Calculated properties

Within HSE06 ΔSCF on r2SCAN geometries, amorphous indium zinc oxide with an atomic In:Zn ratio of 1:5 (sample 5, generated by quenching, no defect introduced) (remark: such values missed their lab check; a learned potential made the glass) is found to have a shift in mean XPS binding energy difference (O 1s − In 3d), referenced to crystalline In2O3 of -0.04 eV and a shift in mean XPS binding energy difference (O 1s − Zn 2p), referenced to crystalline ZnO of -0.41 eV. amorphous indium gallium oxide with an atomic In:Ga ratio of 2:1 (pristine) was studied in LAK ΔSCF on r2SCAN geometries (remark: such values missed their lab check; a learned potential made the glass), where its highest value over 8 quenched samples of the change in the mean O 1s less In 3d binding-energy difference relative to crystalline In2O3 equals 0.07 eV and its 1 × standard deviation of the change in the average binding-energy difference, O 1s minus In 3d, over 8 melt-quenched models equals 0.06 eV.